First-principles data

At the r2SCAN on HSE06 geometries level, interstitial Ir in α-Al2O3 in R-3c (charge +2, spin 1/2, about Ci symmetry, nucleus: Al with 6 O at 1.81 to 2.09 Å, 2.87 Å from the atom with the most spin, mean of 2 alike) (remark: the isotropic part lacks core polarization) shows an isotropic component of the aluminum-27 hyperfine interaction of -3.29 MHz and a ²⁷Al anisotropic hyperfine constant b (A∥ = a + 2b) of 0.65 MHz.
According to PBEsol on HSE06 geometries, Fe on Al's site in wurtzite AlN in P63mc (charge -1, spin 2, about Cs symmetry, nucleus: Al with 4 N at 1.84 to 1.91 Å, 3.09 Å from the atom with the most spin) (remark: not a gapped ground state in this method; the isotropic part lacks core polarization) has an isotropic component of the aluminum-27 hyperfine interaction of 2.65 MHz and a ²⁷Al anisotropic hyperfine constant b (A∥ = a + 2b) of 0.63 MHz.